{"formula": "InGaZnO4 (amorphous, low density, 4.75 g/cm³)", "case": "O atom (bonded to 2 In and 1 Ga; 3.39 Å from the defect) at an O vacancy holding one H (charge -1; as H on metal; the missing O was bonded to 2 In and 1 Ga; nearest metals Ga at 1.7 Å, In at 2.6 Å, Ga at 3.2 Å, Zn at 3.3 Å and In at 3.5 Å)", "xc": "r²SCAN", "remark": "not checked against measurements; a learned potential made the glass; it may ionize in a larger cell; metals trap two of the electrons, and in HSE06 such forms are almost never as stable as charge +1; without the cell's charged background, about 0.2 eV higher per unit of positive charge; with the core hole its sign may differ", "initial-state O 1s binding-energy shift (relative to its element's mean in the defect-free film) [eV]": -0.30, "initial-state O 1s binding-energy shift (relative to the same atom without the defect) [eV]": -0.74}
{"formula": "hexagonal GaN", "case": "interstitial Zn, with the pure elements as reservoirs", "xc": "HSE06", "remark": "a lower state may be missing; not checked against measurements", "formation energy with Fermi level in mid gap [eV]": 4.32, "most stable charge with Fermi level in mid gap [e]": 2, "formation energy with Fermi level at valence band top (charge +2) [eV]": 1.10}
{"formula": "Σ11(113)[1-10] symmetric tilt GB in fcc Ir", "xc": "RPBE", "remark": "not checked against measurements", "work of separation [J/m²]": 4.70}
{"formula": "amorphous In-Zn mixed oxide with a molar In-to-Zn ratio of 1:2", "case": "O atom (bonded to 3 In and 1 Zn at 2.04 to 2.25 Å), defect-free, quenched sample 1", "xc": "r2SCAN with semicore states", "remark": "such values missed their lab check; a learned potential made the glass", "quadrupole coupling C_Q of ¹⁷O [MHz]": -2.60}
{"formula": "the reaction CH3CH2CH3* → CH3CH2CH2* + H* on Al/Ir-terminated IrAl(110)", "xc": "r2SCAN+rVV10//rev-vdW-DF2", "remark": "not checked against measurements", "reaction energy (each species adsorbed separately) [eV]": -0.14}
{"formula": "gaseous WF(OH)⁻", "case": "quartet, anion of: fluoro(hydroxo)tungsten", "xc": "ωB97X-D3(BJ)", "harmonic wavenumber (mode 1 of 6 in ascending order) [cm-1]": 32, "harmonic wavenumber (mode 2 of 6 in ascending order) [cm-1]": 152, "harmonic wavenumber (mode 3 of 6 in ascending order) [cm-1]": 536, "harmonic wavenumber (mode 4 of 6 in ascending order) [cm-1]": 610, "harmonic wavenumber (mode 5 of 6 in ascending order) [cm-1]": 667, "harmonic wavenumber (mode 6 of 6 in ascending order) [cm-1]": 3798}
{"formula": "4H-SiC", "case": "Ba substituting for Si, on the 2a site with 4 C neighbours at a mean 1.88 Å", "xc": "G0W0@r2SCAN + r2SCAN relaxation energies", "remark": "the host's gap may be too narrow; not converged with the cell's size; not checked against measurements", "transition level above valence band (-1/-2) [eV]": 2.09}
{"formula": "adlayer of Cp on Si-terminated hexagonal MoSi2(10-11)", "case": "1.78 nm² cell", "xc": "rev-vdW-DF2", "remark": "not checked against measurements", "mean formation energy per adsorbate (0.6 per nm², against CH4(g) and H2(g)) [eV]": 5.33, "mean formation energy per adsorbate (1.7 per nm², against CH4(g) and H2(g)) [eV]": 5.50}
{"formula": "3R-MoS2", "case": "interstitial Cr", "xc": "r2SCAN+rVV10 with HSE06 band edges", "remark": "a lower state may be missing; a charge may not be stable; a further charge may be stable", "highest stable charge [e]": 2}
{"formula": "amorphous Ga-Zn mixed oxide with a molar Ga-to-Zn ratio of 1:2", "case": "Ga atom (neighbours O at 1.86, 1.86, 1.87 and 1.89 Å; nearest metal Zn at 3.01 Å; 2.33 Å from the defect) at an O vacancy (charge +1; the missing O was bonded to 2 Ga and 1 Zn; nearest metals Zn at 1.8 Å, Ga at 1.9 Å, Ga at 2.3 Å, Zn at 2.8 Å and Ga at 3.4 Å)", "xc": "HSE06 on r2SCAN geometries", "remark": "not checked against measurements; a learned potential made the glass; it may ionize in a larger cell; this method's Ga and In couplings were 30 to 70% too small in two measured radicals; the isotropic part lacks core polarization; this form is never the stable one in HSE06", "isotropic ⁶⁹Ga hyperfine coupling [MHz]": 55.3, "principal ⁶⁹Ga hyperfine value (smallest in size) [MHz]": 53.2, "principal ⁶⁹Ga hyperfine value (middle in size) [MHz]": 53.8, "principal ⁶⁹Ga hyperfine value (largest in size) [MHz]": 58.8}
{"formula": "gaseous Ta(NMe2)", "xc": "PBE0-D3(BJ)", "energy of the quintet relative to the triplet [kJ/mol]": 12.9, "energy of the broken-symmetry singlet relative to the triplet [kJ/mol]": 30.2}
{"formula": "Pca2₁ ZrO2 with Lu on 3.12% and Nb on 3.12% of the cation sites", "case": "stress-free, one quasi-random Zr30LuNbO64 cell, lowest unconstrained path found for polarization reversal in 32 formula units", "xc": "r2SCAN+rVV10", "remark": "not checked against measurements", "switching barrier [meV per formula unit]": 35.1}
{"formula": "reaction Ti(N(CH3)2)(NH2)(Cp)* → Ti(NH2)(Cp)* + N(CH3)2* on N/Ti-terminated TiN(100)", "xc": "r2SCAN+rVV10//rev-vdW-DF2", "remark": "this method puts whole depositions too far uphill", "reaction energy (each species adsorbed separately) [eV]": 0.95}
{"formula": "gas-phase reaction TaEtCl4 → TaEtCl3 + Cl", "xc": "a collision-limit estimate on ωB97M-V//PBE0-D3(BJ)", "remark": "not checked against measurements", "log10 of an upper bound on the high-pressure rate constant in s⁻¹ (200 °C)": -23.0, "log10 of an upper bound on the high-pressure rate constant in s⁻¹ (300 °C)": -16.0, "log10 of an upper bound on the high-pressure rate constant in s⁻¹ (400 °C)": -11.0}
{"formula": "the gas-phase dissociative ionization e⁻ + GeH3I → GeH2I⁺ + H + 2 e⁻", "xc": "CCSD(T)//ωB97X-D3(BJ)", "remark": "not checked against measurements", "thermochemical threshold energy at 0 K [eV]": 11.14}
{"formula": "Zr(NMe2)4 adsorbed on a free sheet of graphene", "case": "coverage 0.77 per nm², intact", "xc": "r2SCAN+rVV10", "shortest nonbonded distance from adsorbate H to surface C [Å]": 2.81, "largest change in Zr-N bond length on adsorption [Å]": 0.016}